DFT results

clean Mo(110), As atom (bonded to 4 Mo of the surface) of reacted AsH3 (split into As (on Mo) and 3 × H (on Mo)), coverage 0.89 × 10¹⁴ cm⁻² by r2SCAN ΔSCF on r2SCAN+rVV10 geometries (remark: its lab check passed, but had no case like this; its calibration, in a metal, may not carry over; other products may be lower) => As 3d5/2 core-level binding energy relative to E<sub>F</sub> (calibrated against one experimental peak) 40.07 eV